compound	symmetry	case	functional	remark	result
C18H18Cu3N18Na2O6	P-1	-	r2SCAN+rVV10	-	layer net moment 3 μB per formula unit; layer thickness between outermost nuclei 9.62 Å; layer spacing in the crystal 9.15 Å; shortest contact between layers 2.31 Å
zinc(II) oxide	-	vacancy–Si defect pair (VO–SiZn)	PBE0	Si_Zn–v_O(+4) may not be converged	binding energy (positive if they attract) (Si_Zn(+2) + v_O(+2) → Si_Zn–v_O(+4)) -1.64 eV
tetragonal silver tetraiodomercurate(II)	-	(001) surface, terminated by a half-occupied layer of Ag, with 2 I beneath, from the bulk band edges	HSE06	-	ionization energy 6.61 eV
half-Heusler TbNiSb(100)	-	Ni-terminated, with TbSb beneath, from the bulk band edges	r2SCAN	4f levels left out	electron affinity 3.45 eV
Bi2Se3	P21/m	(100) surface, ending in Se over BiSe, from the bulk band edges	r2SCAN+rVV10	-	ionization energy 5.64 eV
Ba2Y(CO3)2F3	Pbcn	O vacancy, site 8d at 0.2 0.12 0.86, in the growth that favours it most	r2SCAN with HSE06 band edges	further charges may be stable	formation energy with Fermi level in mid gap 2.16 eV
strontium gallate	P21/c	O vacancy defect (VO), at (0.23, 0.75, 0.29), Wyckoff 4e, for the growth condition that minimizes the defect's E_f	r2SCAN with HSE06 band edges	further charges may be stable	formation energy with Fermi level at valence band top (charge +2) -4.67 eV; formation energy with Fermi level at valence band top (charge +1) -1.39 eV; formation energy with Fermi level at valence band top (charge 0) 0.76 eV
ZrAuIn(110)	F-43m	ZrAuIn-terminated, with ZrAuIn beneath	r2SCAN	-	surface energy 1.78 J/m2
α-Al2O3	R-3c	interstitial O next to interstitial O	r2SCAN	O_i–O_i(-4) may not be converged	transition level above valence band (-2/-4) 3.77 eV
germanium(II) sulfide	P21/m	Ga on the Ge site (GaGe), in the growth limit that most favours this defect	r2SCAN+rVV10 with HSE06 band edges	The perfect crystal gains by a distortion that a defect or a carrier set off in another calculation, so it is probably unstable at 0 K, and these numbers are for the undistorted form	formation energy with Fermi level at valence band top (charge +1) 0.92 eV; formation energy with Fermi level at valence band top (charge 0) 0.88 eV; formation energy with Fermi level at valence band top (charge -1) 0.93 eV
CdAl4As4Se	R3m	Li on the Cd site (LiCd)	r2SCAN with HSE06 band edges	further charges may be stable	emission width at 300 K (electron capture at charge 0) 0.40 eV
SmCrGe3(10-11)	P63/mmc	terminated by a half-occupied layer of Cr, with Sm beneath	r2SCAN	-	outer atoms move out from slab middle (Cr) -0.26 Å